Calculated properties

Task: estimate the PBEsol result for Na2UF8 in I4/mmm.
Answer: volume 14.9 Å³/atom

Q: What does vdW-DF-cx give for W4Ru3Ir in Fmm2 (remark: doubtful: it includes the strain energy of another functional's geometry)?
A: The formation energy is -0.03 eV/atom.

Task: estimate the SevenNet-l3i5 (machine-learned potential) result for MoNi9As2 in P4/mmm.
Answer: volume 11.5 Å³/atom

Task: estimate the HISS+SOC result for Sc2PAs in P63/mmc.
Answer: volume 19.8 Å³/atom

Task: estimate the r2SCAN+D3(BJ) result for Lu5Se4P in I4/mmm.
Answer: volume 21.6 Å³/atom

Task: estimate the MACE-MPA-0 (machine-learned potential) result for CuV2Se4 in C2/m.
Answer: formation energy -0.58 eV/atom

Task: estimate the vdW-DF-C09 result for ScMn5 in P6/mmm (on the lattice of ScCo5).
Answer: density of states within about 0.2 eV of the Fermi level 1.645 states/eV per atom and largest spin moment on one atom 0.001 μB

Q: What does HSE06 give for MgLa2ZrO6 in R-3 (+1.5% biaxial strain in the (0001) plane, other dimensions held)?
A: The mean distance to the nearest neighbour is 2.153 Å, the shortest distance from O to its first shell of neighbours is 2.095 Å and the longest distance from O to its first shell of neighbours is 2.117 Å.

Q: What does r2SCAN give for C4H4As8 in P21/c (at 8 GPa)?
A: The longest distance from H to its first shell of neighbours is 1.085 Å and the change in volume is -25.58 %.

Task: estimate the GAM result for Y6Fe4AgAu in I4/mmm (remark: doubtful).
Answer: volume 22.9 Å³/atom

Q: What does PET-OMat-S (machine-learned potential) give for Pt5Ni4Co in P4/mmm?
A: The elastic constant C44 is 110.7 GPa, the Poisson's ratio (Hill average) is 0.311, the longitudinal speed of sound in a polycrystal is 4.487 km/s, the transverse speed of sound in a polycrystal is 2.350 km/s and the elastic Debye temperature is 329.9 K.

Q: What does PBEsol give for BiGaO2S in P4mm?
A: The hole mass (harmonic mean over directions) is 0.689 m_e, the shear modulus (Hill average) is 44.53 GPa, the Young's modulus (Hill average) is 117.2 GPa, the elastic constant C11 is 180.8 GPa and the elastic constant C12 is 121.2 GPa.

Task: estimate the r2SCAN result for PuGe2 in P6/mmm (remark: not the ground state; doubtful: the cell isn't fully relaxed).
Answer: elastic constant C12 96.91 GPa, elastic constant C13 38.88 GPa, elastic constant C33 45.58 GPa, elastic constant C44 7.67 GPa, largest spin moment on one atom 5.296 μB and Poisson's ratio (Hill average) 0.441

Task: estimate the HSE06 result for Mg2ScHg in I4/mmm.
Answer: calculated band gap 0.00 eV

Task: estimate the rVV10 result for MnCo3 in P-6m2 (remark: doubtful).
Answer: lowest optical phonon at the zone centre (negative if imaginary) 121.3 cm⁻¹

Q: What does PBEsol give for NpP in Fm-3m?
A: The bulk modulus is 104 GPa.

Q: What does PBEsol+DMFT give for TaCoCu2Al4 in P4/mmm?
A: The calculated band gap is 0.00 eV.

Task: estimate the PBEsol+D3 result for BiI2 in C2/m.
Answer: volume 36.9 Å³/atom

Task: estimate the AM05 result for UCuSn in P63/mmc (+3% biaxial strain in the (0001) plane).
Answer: density of states within about 0.2 eV of the Fermi level 1.387 states/eV per atom, spin polarisation near the Fermi level 38.64 % and largest spin moment on one atom 2.422 μB

Q: What does r2SCAN give for Ti2TaCu6 in P6/mmm (at 4.5 GPa)?
A: The lattice constant a is 7.262 Å, the lattice constant c is 2.537 Å, the density is 9.430 g/cm³ and the mean distance to the nearest neighbour is 2.443 Å.

Q: What does WC give for TiZnPb2 in P4/mmm?
A: The bulk modulus is 72 GPa.

Q: What does PBEsol give for Nb4CrCuB4 in P4/m?
A: The density of states within about 0.2 eV of the Fermi level is 0.243 states/eV per atom.

Task: estimate the r2SCAN result for Cs2CdClI3 in Immm.
Answer: formation energy -1.58 eV/atom

Q: What does r2SCAN give for Cr2TaWN4 in P3 (remark: doubtful: it includes the strain energy of another functional's geometry)?
A: The formation energy is -0.53 eV/atom.